## Rb2K3CuAs2 (rubidium potassium copper arsenide) (P6_3/mmc)
HSE results
calculated minimum vertical gap between the valence and conduction bands: 1.00 eV
calculated E_gap with SO coupling: 0.81 eV

## Ni-Rh-Cu compound NiRhCu2 (C2/m)
r²SCAN results
bare conduction-electron plasma energy Ep: 5.87 eV
minimum Drude plasma frequency over polarization directions: 4.90 eV
plasmonic quality factor −ε1/ε2 at 633 nm: 0.59
solar absorptance at zero transmittance: 29 %
daylight transmittance of a 10 nm film: 22 %
width of the hyperbolic region: 0.00 eV

## C16H17NO4SZn (P21)
r2SCAN+rVV10 results
electron effective mass mn* (density of states): 11 m_e
electron effective density of states (Nc) at room temperature: 8.7e+20 cm^-3
ΔE to next CB: 0.00 eV
hole eff. mass: 18 m_e
mh* (DOS): 9.3 m_e
Nv at room temperature: 7.1e+20 cm^-3

## Yb2HfH8 (ytterbium hafnium hydride) (Imm2)
r2SCAN shifted to the HSE06 gap results
long-wavelength index of refraction: 3.24
electronic part of the relative permittivity (εel): 10.5
index of refraction at 589 nm: 3.99
static electronic birefringence: 0.277
589 nm birefringence: 0.319
direct absorption edge (α = 1 μm⁻¹): 1.49 eV

## PrRu3B2 (praseodymium ruthenium boride) (P6/mmm)
r²SCAN results
magnitude of the B quadrupole coupling constant: 0.129 MHz
highest ν_NQR(B): 0.065 MHz

## KLiReF6 (potassium lithium rhenium fluoride) (P-31c)
r2SCAN shifted to the HSE06 gap results
direct absorption edge (α = 1 μm⁻¹): 7.93 eV
calculated energy difference ΔE (absorption onset minus band gap): 3.74 eV
direct absorption edge (α = 10 μm⁻¹): 8.01 eV
589 nm absorption coefficient due to k-conserving transitions: 0.00 per μm
maximum theoretical PV efficiency for a 0.5-micrometer-thick absorber (direct absorption only): 0.0 %

## Rh-Ir-Zn compound Rh5Ir2Zn (I4/mmm)
r²SCAN results
E_f: -0.08 eV per atom

## LiPa2UO8 (lithium protactinium uranium oxide) (F222)
r²SCAN results
V/N: 12.6 Å3/atom

## La-Ir-Cu compound La2Ir2Cu (C2/c)
r²SCAN results
occupation n_5d per La atom: 2.2
centroid of the occupied La 5d PDOS (EF = 0): -2.76 eV
occupation n_4f per La atom: 0.2
centroid of the occupied La 4f PDOS (EF = 0): -2.13 eV
occupation n_5d per Ir atom: 8.0
centroid of the occupied Ir 5d PDOS (EF = 0): -2.58 eV

## RaTi(PO4)2 (C2/m)
r²SCAN results
calculated direct band gap with SOC: 3.18 eV

## Ti2FeRh (P4/mmm)
r²SCAN results
electric field gradient (EFG) Vzz at titanium nuclei: -0.54 ×10²¹ V/m²
Ti quadrupolar asymmetry parameter ηQ: 0.05
magnitude of the Ti quadrupole coupling constant: 3.22 MHz
highest ν_NQR(Ti): 0.690 MHz
electric field gradient (EFG) Vzz at iron nuclei: -1.82 ×10²¹ V/m²
Fe quadrupolar asymmetry parameter ηQ: 0.00

## NaCuSe (sodium copper selenide) (P4/nmm)
r2SCAN + spin-orbit coupling results
spin splitting of the valence band: 0.00 meV
spin-splitting parameter α of the valence band: 0.00 eV Å
spin-orbit-induced spin splitting in the conduction band: 0.00 meV
conduction-band spin-splitting coefficient α: 0.00 eV Å

## Cs3KCd2Cl8 (cesium potassium cadmium chloride) (P-3m1)
r2SCAN+rVV10 results
occupation n_5p per Cs atom: 6.0
occupied Cs 5p band center relative to the valence band maximum: -6.10 eV
occupation n_3p per K atom: 6.0
occupied K 3p band center relative to the valence band maximum: -10.98 eV
occupation n_4d per Cd atom: 10
occupied Cd 4d band center relative to the valence band maximum: -6.26 eV

## Ba-Mg-Al compound Ba2Mg3Al (R-3m)
r²SCAN results
volume-normalised absorption cross-section of a small spherical particle in water over 400–700 nm: 25 μm²/μm³
volume-normalised absorption cross-section of a small spherical particle in water over 700–1350 nm: 5.9 μm²/μm³

## Ti-Ta-Co compound Ti2TaCo3 (P4/mmm)
r²SCAN results
magnitude of the Ta quadrupole coupling constant: 332 MHz
highest ν_NQR(Ta): 71.0 MHz

## Ce2PrSmN4 (P2/m)
r²SCAN results
E_f: -1.68 eV per atom

## Mg-Rh-Al compound MgRh2Al2 (P4/mbm)
r²SCAN results
perceptual lightness L*: 78
a* (CIELAB colour): 1
CIELAB b*: 3
colour coordinate C* (CIELAB): 3

## BaYScO4 (barium yttrium scandium oxide) (Pnma)
r²SCAN results
electron effective mass me* along the a direction: 1.2 m_e
me* along b: 1.3 m_e
me*[001]: 1.7 m_e

## RbPtSi (rubidium platinum silicide) (Cmce)
r²SCAN results
mean atoms-in-molecules (AIM) charge on Rb: 0.77 e
mean atoms-in-molecules (AIM) charge on Pt: -1.88 e
mean atoms-in-molecules (AIM) charge on Si: 1.11 e

## La2CuSbS5 (Ima2)
r²SCAN results
B/G ratio: 1.81
longitudinal sound velocity: 4.62 km s⁻¹
S-wave velocity VS: 2.61 km s⁻¹
average acoustic velocity: 2.90 km s⁻¹
Debye temperature: 310 K
minimum lattice contribution to the thermal conductivity: 0.70 W m⁻¹ K⁻¹

## Ti-Ta-Mn compound TiTa3Mn2 (P4/mmm)
r²SCAN results
volume-normalised absorption cross-section of a small spherical particle in water over 400–700 nm: 9.7 μm²/μm³
volume-normalised absorption cross-section of a small spherical particle in water over 700–1350 nm: 3.5 μm²/μm³

## NaNpVCl6 (P-31c)
r2SCAN+U results
magnetization: 0.34 T

## Pd6SnBi2 (I4mm)
r²SCAN results
⟨ε2^inter⟩ (800–2500 nm): 56

## CuVP2S6 (P1)
r2SCAN+rVV10 results
occupied S 3p band center relative to the valence band maximum: -3.34 eV